At the optB88-vdW level, tetragonal Hf3Ga2 [P4/mbm] (+2% biaxial strain in the (001) plane) shows a density of states within about 0.2 eV of the Fermi level of 1.007 states/eV per atom.
At the r2SCAN level, monoclinic MgV2Se4 [C2/m] shows a density of states within about 0.2 eV of the Fermi level of 0.507 states/eV per atom.
According to MS-B86bl, cubic MgZrPdAg [F-43m] has a density of states within about 0.2 eV of the Fermi level of 0.732 states/eV per atom and a mean Fermi velocity of 4.315 10⁵ m/s.
At the PBEsol level, CrB-type YGe shows a density of states within about 0.2 eV of the Fermi level of 0.501 states/eV per atom, a mean Fermi velocity of 4.732 10⁵ m/s, a shear modulus (Hill average) of 58.98 GPa, a Young's modulus (Hill average) of 144.3 GPa, a Poisson's ratio (Hill average) of 0.224 and a longitudinal speed of sound in a polycrystal of 5.215 km/s.
At the PBEsol level, cubic Ir2VAl [Fm-3m] (on the lattice of Mn2VAl) shows a density of states within about 0.2 eV of the Fermi level of 1.028 states/eV per atom, a mean Fermi velocity of 2.246 10⁵ m/s, a spin polarisation near the Fermi level of 50.99 % and a largest spin moment on one atom of 1.004 μB.
According to r2SCAN, hexagonal In3AuAl3Ge2 [P-62m] (+2.4% biaxial strain in the (10-10) plane) has a density of states within about 0.2 eV of the Fermi level of 0.356 states/eV per atom and a mean in-plane stress, positive in tension of 2.515 GPa.
At the r2SCAN level, orthorhombic ZrRu3N4 [Cmmm] (at 12 GPa) shows a density of states within about 0.2 eV of the Fermi level of 0.827 states/eV per atom.
At the HSE06 level, orthorhombic MgTiPd4 [Cmmm] shows a density of states within about 0.2 eV of the Fermi level of 0.435 states/eV per atom.
According to r2SCAN, cubic Ti6NiAl [Pm-3] (+0.5% biaxial strain in the (001) plane) has a density of states within about 0.2 eV of the Fermi level of 1.260 states/eV per atom, an energy relative to the unstrained cell of 0.487 meV/atom and a mean in-plane stress, positive in tension of 1.043 GPa.
At the r2SCAN level, Ni2ZrTi [C2/m] (at 5 GPa) shows a density of states within about 0.2 eV of the Fermi level of 0.528 states/eV per atom.
According to OFR2, hexagonal Ti4Al3 [P6/mmm] (+2% uniaxial strain along [11-20]) has a density of states within about 0.2 eV of the Fermi level of 0.576 states/eV per atom.
According to r2SCAN, Li2LaNi [Cmcm] has a density of states within about 0.2 eV of the Fermi level of 0.596 states/eV per atom.